First-principles data

Task: estimate the r2SCAN+rVV10 result for Pt5B2 in C2/c.
Answer: ρ_calc 17.81 g/cm3, decomposition energy ΔEd (compound minus competing phases) 37 meV atom⁻¹, energy of cohesion 6.38 eV atom⁻¹ and density of states at the Fermi energy 0.36 per eV per atom

Task: estimate the r2SCAN result for Hf5Ir3 in P63/mcm.
Answer: formation energy from the elements -0.85 eV atom⁻¹

Q: What does the study of adsorption in BEEF-vdW (on RPBE's structures) give for a (01-12) slab of W7Mo in R-3m (slab: large)?
A: The BEEF-vdW ensemble standard deviation of the H2O adsorption energy is 0.17 eV, the BEEF-vdW ensemble standard deviation of the NH3 adsorption energy is 0.17 eV and the σ_BEEF-vdW(ΔE_ads(H2O) − ΔE_ads(NH3)) is 0.04 eV.

Task: estimate the the study of doping limits (r2SCAN, against HSE06's band edges) result for PdV2O6 in C2/c.
Answer: depth of the n-type pinning level below the bottom of the conduction band -0.22 eV, lowest Fermi level attainable by p-type doping, referenced to the VBM 0.31 eV and lower of the n-type and p-type doping limits -0.22 eV

Task: estimate the r2SCAN result for a (120) slab of LuAlO3 in Pnma.
Answer: specific surface energy 1.91 J m⁻²

Q: What does r2SCAN+rVV10 give for TbB in Cmcm?
A: The bulk modulus B0 is 71 GPa.

Task: estimate the r2SCAN+rVV10 result for a (01-1) slab of KTe2F9 in P-1.
Answer: IP 8.39 eV

Task: estimate the HSE06 result for Bi2WO6 in Aea2.
Answer: theoretical band gap Eg 3.55 eV

Task: estimate the r2SCAN result for Ti3V2N3 in I4/mmm.
Answer: theoretical band gap Eg 0.00 eV

Q: What does BEEF-vdW, on RPBE's structures give for a (11-21) slab of CaCu5-type NdPt5?
A: The BEEF-vdW oxygen adsorption energy E_ads is 0.24 eV.

Q: What does the study of doping limits (r2SCAN, against HSE06's band edges) give for CuHg2InSe4 in Cm?
A: The depth of the n-type pinning level below the bottom of the conduction band is -0.421 eV and the lowest Fermi level attainable by p-type doping, referenced to the VBM is 0.33 eV.

Q: What does r2SCAN give for a (110) slab of Mg2CdS3 in Cmc21?
A: The specific surface energy is 0.55 J m⁻².